We ran HSE06 on r2SCAN geometries on an O atom (bonded to 2 In and 2 Ga at 1.86 to 2.19 Å) in low-density amorphous InGaZnO₄ (4.75 g/cm³) (defect-free, quenched sample 5) (remark: such values missed their lab check; a learned potential made the glass; the sign means little, as η is near 1) and found that its quadrupole coupling C_Q of ¹⁷O is -2.43 MHz.

When Bᵢ in monoclinic hafnium dioxide (P2₁/c) (net spin 0 μB at charge +3 and 1 μB at charge +2, in a metastable form at charge +3) is calculated with r2SCAN + one-dimensional multiphonon theory with HSE06 coupling (remark: one charge is never the lowest (negative U); the carrier changes its orbital on the way; the host also self-traps holes; the repulsion is overstated; such values missed their lab check badly, and real capture can be far faster), the direct multiphonon capture cross-section at 300 K (hole capture at charge +2) is 1.5e-23 cm².

We ran HSE06 ΔSCF on r2SCAN+rVV10 geometries on a C atom (bonded to 3 H and Al; C-Al 1.96 Å) of intact adsorbed AlMe3 on silanol-terminated SiO₂ (α-cristobalite, (101) face) with 4.9 single ≡Si–OH sites per nm² (coverage 0.61 per nm²) (remark: its lab check passed, but had no case like this) and found that its core-level C 1s binding energy (from the vacuum level of the adsorbate-free surface, calibrated to one measured line) is 288.43 eV.